Computed values

dinickel germanide in #194 by DFT (LDA) (remark: without LO-TO splitting) -> highest optical phonon frequency at Γ 312 cm⁻¹
AgInTe2O8 in #12, (001)-plane biaxial strain: -1.5% by DFT-PBEsol (remark: without LO-TO splitting) -> highest optical phonon frequency at Γ 796 cm⁻¹
BeCd4S5 in #82, at a pressure of 2 GPa by DFT (r2SCAN) (remark: without LO-TO splitting) -> highest optical phonon frequency at Γ 507 cm⁻¹
Ti2WCu in #123 by EAM (force field) (remark: doubtful: it relaxed to a cell whose proportions differ from the given one's by over 8%; without LO-TO splitting) -> highest optical phonon frequency at Γ 255 cm⁻¹
Sc4Zr2Cr2ON in #139 by DFT (r2SCAN) (remark: doubtful; without LO-TO splitting) -> highest optical phonon frequency at Γ 511 cm⁻¹
CsKHgF6 in #156, constrained to the CsRbHgF6 lattice by DFT (r2SCAN) (remark: without LO-TO splitting) -> highest optical phonon frequency at Γ 450 cm⁻¹
HfZr3O in #221 by DFT-PBEsol (remark: without LO-TO splitting) -> highest optical phonon frequency at Γ 476 cm⁻¹
GaAl2P3 in #156, at a pressure of 0.5 GPa by DFT (r2SCAN) (remark: without LO-TO splitting) -> highest optical phonon frequency at Γ 455 cm⁻¹
lead diselenide in #205, (111)-plane biaxial strain: -1.2% by hybrid DFT (HSE06) (remark: without LO-TO splitting) -> highest optical phonon frequency at Γ 283 cm⁻¹
Mg3InN3 in #123 by hybrid DFT (HSE06) (remark: without LO-TO splitting) -> highest optical phonon frequency at Γ 695 cm⁻¹
Cd3Hg2S5 in #160 by DFT-PBEsol (remark: without LO-TO splitting) -> highest optical phonon frequency at Γ 292 cm⁻¹
BaAuSn in P63/mmc, -0.75% biaxial strain in the (11-20) plane by PET-MAD-S 1.6 (machine-learned potential) (remark: without LO-TO splitting) -> highest optical phonon frequency at Γ 145 cm⁻¹
HfFeNiSi2 in #119, uniaxial [001] strain of -2.4% by DFT-PBEsol (remark: without LO-TO splitting) -> highest optical phonon frequency at Γ 546 cm⁻¹
V2MoRu in #123 by PET-OMAD-S (machine-learned potential) (remark: without LO-TO splitting) -> highest optical phonon frequency at Γ 287 cm⁻¹
Sb3Se2 in R-3m by DFT-PBEsol (remark: without LO-TO splitting) -> highest optical phonon frequency at Γ 172 cm⁻¹
ZnY4Se7 in #8 by DFT-PBEsol (remark: without LO-TO splitting) -> highest optical phonon frequency at Γ 227 cm⁻¹